Formula & System & Method & Remark & Incorporation energy of ½N$_{2}$ into the O vacancy (initial charge 0, final charge -1, Fermi energy at the CBM, negative if exothermic) [eV] & Incorporation energy of ½N$_{2}$ into the O vacancy (initial charge +2, final charge -1, Fermi energy at the CBM, negative if exothermic) [eV] \\
\hline
N_O in low-density a-InGaZnO$_{4}$ (4.75 g/cm³) & parent site O, CN = 3: Ga (1.82 Å), In (2.06 Å), In (2.11 Å) & r²SCAN & a learned potential made the glass; not checked against measurements, and a related check on crystals missed; one site in one model & 1.09 & 0.89 \\